First-principles data

Crystal; Space group; System; Theory; Remark; Electron work function [eV]
(10-10)-oriented hexagonal iron boride FeB4 surface; No. 194; 9.9 Å thick; DFT-PBEsol; -; 5.22
(110)-oriented tetragonal intermetallic MnPt4Ni5 surface; No. 83; 8.4 Å thick; DFT-PBEsol; -; 5.02
(100)-oriented tetragonal strontium iridium arsenide SrIr2As2 surface; No. 139; 8.1 Å thick; DFT-PBEsol; -; 3.89
Ta2Ru3; I4/mmm; (110) surface, 8.9 Å film; DFT-PBEsol; -; 4.61
PtSbTe; P213; (001) surface, 9.8 Å film; rMS-RPBEl; -; 4.43
CaPd4P2; P42/mnm; (001) surface, 5.5 Å film; DFT-PBEsol; -; 4.06
(110)-oriented orthorhombic zirconium zinc nitride Zr3ZnN surface; No. 63; 12.7 Å thick; DFT-PBEsol; -; 3.31
(100)-oriented orthorhombic titanium germanide Ti5Ge surface; No. 65; 7.8 Å thick; DFT-PBEsol; -; 4.00
(110)-oriented tetragonal intermetallic La3ZnIn2 surface; No. 123; 5.3 Å thick; HSE03+SOC; -; 2.94
(11-20)-oriented rhombohedral nickel boride NiB4 surface; No. 166; 8.7 Å thick; HSE12s; -; 5.23
lacunar spinel V4GeSe8; F-43m; (001) surface, 15.1 Å film; HISS; doubtful: this k-mesh is coarse for a metal; 5.09
(101)-oriented tetragonal intermetallic Mg2Pt surface; No. 140; 10.5 Å thick; DFT-HSE06; -; 3.79
(100)-oriented tetragonal intermetallic Y2Zn2Al surface; No. 127; 10.4 Å thick; DFT-HSE06; -; 2.94
Nb8Ni; I4/mmm; (100) surface, 19.1 Å film; r²SCAN+rVV10; -; 3.74
(100)-oriented tetragonal Fe2La3N3P2 surface; No. 139; 5.6 Å thick; DFT-PBEsol; doubtful: the cells may differ in a second way, such as a distortion that only some of them made, so their differences needn't come from the stated change; 2.96
(100)-oriented monoclinic intermetallic Au5In2 surface; No. 15; 13.1 Å thick; HISS; -; 4.56
(010)-oriented orthorhombic tantalum nickel phosphide TaNiP surface; No. 62; 7.1 Å thick; DFT-r2SCAN; -; 4.52
(010)-oriented monoclinic nickel aluminum phosphide Ni2AlP surface; No. 14; 8.2 Å thick; vdW-DF3-opt1; -; 4.84
(110)-oriented orthorhombic zirconium rhodium nitride Zr3RhN surface; No. 63; 9.4 Å thick; DFT-HSE06; -; 3.24
monoclinic platinum tin vanadium selenide PtSn2V2Se10; No. 8; ultrathin sheet, layer count 2; DFT-HSE06; "not the ground state; doubtful: this k-mesh is coarse for a metal"; 6.16
ScPtAgZn; -; (110) film, about 9 Å thick, with Au for the outermost Ag; DFT-r2SCAN; -; 4.21
(100)-oriented tetragonal intermetallic TiNi5Cu2 surface; No. 139; 3.6 Å thick; r²SCAN+rVV10; -; 4.79
La2Sc3; R-3m; (11-20) surface, 6.8 Å film; DFT-r2SCAN; -; 2.95
(11-20)-oriented rhombohedral PScSeZr surface; No. 160; 7.3 Å thick; DFT-HSE06; -; 3.41
(10-10)-oriented hexagonal intermetallic CoSn8 surface; No. 189; 13.9 Å thick; DFT-r2SCAN; -; 4.35
intermetallic TiMo2; -; (110) surface slab, ~11 Å thick, outermost Ti replaced by Ta; optB88-vdW; -; 4.73
Co2PtAl3; P4/mmm; (101) surface, 10.7 Å film; mBEEF; -; 3.96
(11-20)-oriented rhombohedral intermetallic Ru2Rh2Co3 surface; No. 160; 6.5 Å thick; DFT-r2SCAN; doubtful; 4.41
HfPd2Sn; -; (110) film, about 9 Å thick; rMS-RPBEl; -; 4.06
(100)-oriented tetragonal intermetallic Au2CuIn surface; No. 139; 8.3 Å thick; DFT-r2SCAN; -; 4.36
RuPtNiAl3; P4mm; (110) surface, 8.6 Å film; DFT-r2SCAN; -; 4.87
(110)-oriented tetragonal intermetallic Mg3Ir2Ag surface; No. 123; 4.5 Å thick; DFT-HSE06; doubtful; 3.29